First-principles data

Formula & Theory & Energy change in the hop [eV] & Migration barrier [eV] \\
\hline
O–Si⁴⁺–O pathway for oxygen migration around site 12 of the SiO2/Si(111) interface (model A, Si–O–Si bridge angles of 133° and 130°) & PET-MAD (a learned potential) & -0.692 & 0.27 \\
lithium atom jumping along Si⁰–Si³⁺–O at a thick interface between (001) silicon and SiO2 (entry 22 of model H, 2.42 Å Si–Si bond, 142° Si–O–Si angle) & PET-MAD (a learned potential) & 0.245 & 0.263 \\
Si hopping along Si⁰-Si³⁺-O at a Si(001)/SiO2 interface, model A (entry 1: Si-Si 2.39 Å, Si-O-Si 118°) at +3.0% strain & PET-MAD (a learned potential) & 1.45 & 1.45 \\
selenium diffusion via O-Si⁴⁺-O around site 128 (Si-O-Si bond angles of 166° and 131°) in amorphous SiO2 in the presence of an O vacancy & PET-MAD (a learned potential) & -0.307 & 1.51 \\
O–Si(IV)–O hop of boron around site 107 (∠Si–O–Si = 143° and 138°) in model B of amorphous SiO2 at an applied strain of +8.0% & PET-MAD (a learned potential) & -2.10 & 0.232 \\
one nitrogen atom moving along the C-O-Si⁴⁺ linkage (one Si⁴⁺ replaced by C) in the amorphous SiO2 network (model A, across 24, 137° Si-O-Si angle) & PET-MAD (a learned potential) & 0.698 & 0.903 \\
Al migration along O-Si⁴⁺-O in a-SiO2 under -2.5% strain (model A, around site 79, Si-O-Si angles 137° and 138°) & DFT-HSE06 & 0.204 & 1.92 \\
N diffusion step Si(2+)–Si(2+)–CH2 at the interface of SiO2 with (110)-oriented silicon (model A, CH2 substituting for O, strain +4.4%, entry 71, r(Si–Si) = 2.34 Å, θ(Si–O–Si) = 157°) & PET-MAD (a learned potential) & 1.10 & 2.33 \\
As migration along the O–Ge–O path (Ge substituting for Si⁴⁺) at the Si(001)/SiO2 interface (model A, around site 20, Si–O–Si angles of 144° and 132°) & PET-MAD (a learned potential) & -0.923 & 0.776 \\
Ga jump along Si(0)-Si(2+)-O in model B of the SiO2/Si(001) interface (entry 27, with Si-Si distance 2.36 Å and Si-O-Si angle 143°) & HSE06 (VASP, on relaxed structures) & -0.00130 & 0.0401 \\
H migration along the O–Si⁴⁺–O path at a thick Si(001)/SiO2 interface (model D, around site 16, Si–O–Si angles 131° and 139°) & r2SCAN (CP2K, relaxed) & 0.598 & 1.11 \\
N migration along Si³⁺–O–Si⁴⁺ at a rough Si(001)/SiO2 interface under +0.4% strain (across bridge 1, Si–O–Si angle 115°) & PET-MAD (a learned potential) & -0.443 & 0.554 \\
As hopping along Si⁰-Si³⁺-O at a Si(110)/SiO2 interface, model A (entry 1: Si-Si 2.33 Å, Si-O-Si 125°) with charge -1 & PET-MAD (a learned potential) & 0.132 & 0.627 \\
S hopping along Si⁰-Si³⁺-O at a Si(110)/SiO2 interface, model D (entry 53: Si-Si 2.31 Å, Si-O-Si 149°) & PET-MAD (a learned potential) & -0.344 & 0.402 \\
C hopping along Si⁰-Si³⁺-O at a Si(001)/SiO2 interface, model A (entry 1: Si-Si 2.39 Å, Si-O-Si 118°) & PET-MAD (a learned potential) & 3.51 & 3.90 \\
P hopping along O-Si⁴⁺-O at a Si(001)/SiO2 interface, model B (around 10: Si-O-Si 137° and 121°) & r2SCAN (VASP, relaxed) & 0.553 & 1.59 \\